DFT results

bare, siloxane-bridged (0001) surface of α-quartz SiO2, reaction WF6 → WF5* + F* (dissociative adsorption), computational cell spanning 1.44 nm^2
functional: r2SCAN+rVV10
remark: one edge is a state of the slab's back
pre-reaction HOMO level of the slab relative to E_vac: -8.78 eV
energy of the slab's lowest unoccupied state relative to the vacuum level before reaction: -2.26 eV